First-principles data

compound & space group & case & method & lattice constant a [Å] & lattice constant c [Å] & average nearest-neighbor distance at the 6-coordinate dopant site [Å] & relative change in volume per atom [%] \\
\hline
ordered W$_{0.5}$Mo$_{0.5}$Se$_2$ & P-3m1, no. 164 & $\mathrm{Sc_{W}}$, 1 in 6 & PBE+D3(BJ) & 3.314 & 25.29 & 2.616 & 1.382 \\